formula, space group, system, method, remark, result, measured
AgRbCsSbI₆, "P4mm, no. 99", -, PBE0, doubtful: it includes the strain energy of another functional's geometry, energy of mixing from Cs2AgSbI6 and Rb2AgSbI6 in the P4/mmm structure -0.523 meV/atom, -
W₂MoC₃ (tungsten molybdenum carbide), "P6̄m2, no. 187", "boron-for-carbon substitution (BC) (next to 6 W), 1 in 12", GGA-PBE, -, density of states within about 0.4 eV of the Fermi level 0.238 states/eV per atom, -
TiSnS2Se2, Cm, "sheet, 3 layers", PBE+D3(BJ), doubtful, work function 5.87 eV, -
SbSeI, "P2₁/c, no. 14", "sulfur-for-selenium substitution (SSe), 1 in 12", HSEsol, -, calculated widest gap near the Fermi level 1.893 eV; calculated gap between filled and empty levels 1.893 eV, "undoped SbSeI (Pnma): band gap 1.7 eV (single crystal, indirect)"